Simulation summary

When PdNbP2 (Pnma) is calculated with DFT (r2SCAN), the volume-normalised absorption cross-section of a small spherical particle in water over 400–700 nm is 12 μm²/μm³ and the volume-normalised absorption cross-section of a small spherical particle in water over 700–1350 nm is 4.3 μm²/μm³.
When In3Co (Pnma) is calculated with DFT (r2SCAN), the computed band gap is 0.00 eV.
We ran DFT (r2SCAN) on Li4Ge5O12 (P-1) and found that its energy above the hull (EAH) is 1 meV/atom, its crystal binding energy relative to isolated atoms is 4.84 eV/atom and its theoretical density is 4.66 g cm⁻³.
We ran hybrid DFT (HSE06) on YAg3F7 (Cm) and found that its computed band gap in one spin channel is 4.07 eV.
We ran DFT (r2SCAN) on CuCrS2 (copper chromium disulfide) (P3m1) and found that its electron mass m* in the basal (ab) plane is 1.8 m_0 and its me* along c is 3.6 m_0.
When ReEu6O12 (R-3) is calculated with DFT (r2SCAN), the size of the spin moment per europium atom with spin-orbit interaction included is 6.02 μB and the net spin magnetic moment including spin–orbit interaction is 36.86 μB per formula unit.
When AgVP2S6 (P2/c) is calculated with r²SCAN+rVV10, the EFG Vzz (Ag) is 3.85 ×10²¹ V/m², the electric field gradient asymmetry η at the silver nucleus is 0.13, the EFG Vzz (V) is -5.70 ×10²¹ V/m², the electric field gradient asymmetry η at the vanadium nucleus is 0.40, the V quadrupolar coupling constant CQ (absolute value) is 7.16 MHz and the position of the highest-frequency peak in the vanadium NQR spectrum is 1.51 MHz.
When PbFr2Cl6 (Fm-3m) is calculated with r²SCAN+rVV10, the occupation n_6s per Pb atom is 1.3, the centroid of the occupied Pb 6s PDOS (E_VBM = 0) is -7.46 eV, the occupation n_6p per Pb atom is 1.7, the occupation n_3p per Cl atom is 5.5 and the centroid of the occupied Cl 3p PDOS (E_VBM = 0) is -0.91 eV.
We ran r²SCAN+rVV10 on RbNaOsCl6 (C2) and found that its enthalpy of formation is -1.35 eV/atom.
When C6H12CuN2O8 (Fdd2) is calculated with r²SCAN+rVV10, the bulk-to-shear modulus ratio is 2.19, the compressional wave velocity is 4.69 km s⁻¹, the transverse speed of sound is 2.50 km s⁻¹, the average speed of sound is 2.79 km s⁻¹, the Debye temperature is 407 K and the lower limit of lattice thermal conductivity is 1.3 W/mK.
When Y8S11 (Cmcm) is calculated with DFT (r2SCAN), the mean atoms-in-molecules (AIM) charge on Y is 1.97 e and the mean atoms-in-molecules (AIM) charge on S is -1.43 e.
When PbTlCsS2 (C2/m) is calculated with r²SCAN+rVV10, the centroid of the occupied Pb 6s PDOS (E_VBM = 0) is -7.31 eV, the occupation n_6p per Pb atom is 1.7, the occupation n_3p per S atom is 4.8 and the centroid of the occupied S 3p PDOS (E_VBM = 0) is -2.02 eV.